extra H atom at an interstitial site near the amorphous HfO$_2$/amorphous SiO$_2$ interface (host a-SiO$_2$, depth from interface 2: 0.4 Å, bonded neighbors: 1 O at q = +1, 1 Si at q = -1) was studied in TASK (remark: one site in one model; the H stays a proton, with its electrons on the stack's own atoms; not converged with the cell's size; its depth differs with its charge; the same calculation in HSE06 missed its lab check), where its Hubbard U of the defect level, U_eff, with q = 0 as the middle charge state equals -3.10 eV.